{"formula": "HfSi2", "sg": "Cmcm", "case": "cleavage on the (100) plane, C49 structure, axes c < a < b, a cut that shares one atomic plane's atoms between the two sides, with 1 Hf and 1 Si per cell outermost on one side and 1 Hf and 3 Si per cell on the other", "xc": "r2SCAN meta-GGA", "longitudinal elastic stiffness along the plane's normal [GPa]": 261}
{"formula": "Ti2AlN", "sg": "P63/mmc", "case": "cleavage on the (10-10) plane, MAX-phase structure, a corrugated cut whose sides interlock by 0.86 Å, with Al outermost on both sides", "xc": "r2SCAN meta-GGA", "longitudinal elastic stiffness along the plane's normal [GPa]": 338}